First-principles data

Q: What does transition-state theory on r2SCAN+rVV10 (no better than guessing on published processes) give for the initial uptake of bis(ethylcyclopentadienyl)ruthenium after the inhibitor butanal (100 Pa; a full layer wherever it stays) on bare Mo(110) surface versus a methylated amorphous SiO2 surface used to model SiOCH, with 2.8 Si-CH3 and 1.4 OH per nm² (precursor at 10 Pa) (remark: this method missed its lab check on sticking probabilities; first steps on ideal surfaces, not a film's selectivity; one patch of a glass that a learned potential made; the limits are for a further step that takes 1 s or no time; the slab may have a lower form; this approach missed its lab check on selectivity; uptake on Mo(110) may be too high; uptake on SiOCH may be too high)?
A: The lower limit of log10 of the uptake-rate ratio Mo(110)/SiOCH at 150 °C is -11.1 and the upper bound for the uptake rate on Mo(110) relative to that on SiOCH, as log10, at 150 °C is -7.2.